Simulation summary

[Boltzmann equation in PET-MAD, on a structure that the potential relaxed and DFT didn't] orthorhombic Sn2BaO5 (space group Pbam), temperature: 300: coherence (tunnelling) conductivity normalised to total κ_L at room temperature (BTE, MLIP force constants) = 4.76 %, proportion of heat-carrying phonon scattering due to 4-phonon interactions at room temperature (Peierls-Boltzmann equation, machine-learning force field) = 4.4 %, mean free path above which phonons carry half of the heat at room temperature (Boltzmann transport, machine-learned potential) = 73.3 nm, aa component of the lattice thermal conductivity tensor at room temperature (phonon Boltzmann equation, ML interatomic potential) = 6.55 W/mK, lattice contribution to the thermal conductivity along b at room temperature (Boltzmann transport, ML interatomic potential) = 7.97 W/mK, lattice thermal conductivity along [001] at room temperature obtained by solving the BTE with MLIP force constants = 8.86 W/mK
[Boltzmann equation in PET-MAD, on a structure that the potential relaxed and DFT didn't] cubic Ga2ZnO4 (space group Fd-3m), temperature: 300: coherence (tunnelling) conductivity normalised to total κ_L at room temperature (BTE, MLIP force constants) = 3.65 %, proportion of heat-carrying phonon scattering due to 4-phonon interactions at room temperature (Peierls-Boltzmann equation, machine-learning force field) = 3.8 %, mean free path above which phonons carry half of the heat at room temperature (Boltzmann transport, machine-learned potential) = 114.0 nm, aa component of the lattice thermal conductivity tensor at room temperature (phonon Boltzmann equation, ML interatomic potential) = 21.10 W/mK, lattice contribution to the thermal conductivity along b at room temperature (Boltzmann transport, ML interatomic potential) = 21.10 W/mK, lattice thermal conductivity along [001] at room temperature obtained by solving the BTE with MLIP force constants = 21.10 W/mK; vs experiment: thermal conductivity 22.13 W/(m K) (spinel, single crystal, 298 K), thermal conductivity 22.1 W/(m K) (spinel, single crystal, 298 K)